When tetrakis(dimethylamido)zirconium adsorbed on methyl-functionalized amorphous SiO2 (model of SiOCH) with 2.8 Si-CH3/nm² and 1.4 OH/nm² (simulation cell cross-section 1.45 nm²) is calculated with transition-state theory on r2SCAN+rVV10 (remark: not checked against measurements; one patch of a glass that a learned potential made; the slab may have a lower form), the Arrhenius activation energy E_a,des for desorption of the intact molecule, T = 250 °C is 1.11 eV, the log10(ν_des / s⁻¹) for desorption of the intact molecule at 250 °C is 22.3, the log10 k_des (k_des in s⁻¹) for desorption of the intact molecule at 150 °C is 9.0 and the log10 k_des (k_des in s⁻¹) for desorption of the intact molecule at 250 °C is 11.6.